First-principles data

CdSe(10-10) contacted by V | r2SCAN | interface energy per unit area: 0.213 J m⁻²
Ga2AsSb(110) contacted by Pd | r2SCAN | interface energy per unit area: -2.10 J m⁻²
Si(001) contacted by VGe2 | r2SCAN | interface energy per unit area: 1.09 J m⁻²
ZnTe(001) contacted by Na | r2SCAN | interface energy per unit area: -2.25 J m⁻²
Ir on Ga2AsP(110) | r2SCAN | interface energy per unit area: 0.672 J m⁻²
BeTe(110) contacted by GdSi | r2SCAN | interface energy per unit area: -0.714 J m⁻²
Ru on InAs(001) | r2SCAN | interface energy per unit area: 1.24 J m⁻²
Si(001) contacted by Ba | r2SCAN | interface energy per unit area: -0.447 J m⁻²
BeTe(110) contacted by Ta | r2SCAN | interface energy per unit area: 0.611 J m⁻²
InAs(110) contacted by Ir | r2SCAN | interface energy per unit area: 1.09 J m⁻²
WC on InGaP2(110) | r2SCAN | interface energy per unit area: 2.37 J m⁻²
CdSe(10-10) contacted by Hf | r2SCAN | interface energy per unit area: -0.696 J m⁻²
CdSe(0001) contacted by Sr | r2SCAN | interface energy per unit area: -3.84 J m⁻²
Au/Mo | r2SCAN | interface energy: 0.828 J m⁻² | work of separation W_sep: 3.09 J m⁻²
Cd2SeTe(110) contacted by CoSi2 | r2SCAN | interface energy per unit area: 1.53 J m⁻²
BAs(110) contacted by Gd | r2SCAN | interface energy per unit area: -2.65 J m⁻²
Sc5Si3 on Ge(110) | r2SCAN | interface energy per unit area: -0.589 J m⁻²
BeTe(001) contacted by RhSi | r2SCAN | interface energy per unit area: 1.54 J m⁻²
ZnTe(110) contacted by Sc3Si5 | r2SCAN | interface energy per unit area: 0.384 J m⁻²
InGaAs2(110) contacted by NiAs | r2SCAN | interface energy per unit area: 0.817 J m⁻²
GaP(001) contacted by Ru | r2SCAN | interface energy per unit area: 1.17 J m⁻²
CdS(0001) contacted by CaSi | r2SCAN | interface energy per unit area: -1.11 J m⁻²
In2AsP(110) contacted by Ta | r2SCAN | interface energy per unit area: -0.208 J m⁻²
Tl on SiGe(110) | r2SCAN | interface energy per unit area: 0.849 J m⁻²
BeTe(110) contacted by Cr3Si | r2SCAN | interface energy per unit area: 2.35 J m⁻²
Si(110) contacted by Sb | r2SCAN | interface energy per unit area: 0.514 J m⁻²
Ge(001) contacted by WSi2 | r2SCAN | interface energy per unit area: 2.22 J m⁻²
ZnS(110) contacted by Sb | r2SCAN | interface energy per unit area: 0.649 J m⁻²
Si(110) contacted by Er3Si5 | r2SCAN | interface energy per unit area: 0.595 J m⁻²
ErAs on Si(111) | r2SCAN | interface energy per unit area: 0.242 J m⁻²
Al on BeTe(001) | r2SCAN | interface energy per unit area: 0.698 J m⁻²
InGaAs2(001) contacted by ZrSi2 | r2SCAN | interface energy per unit area: -0.0235 J m⁻²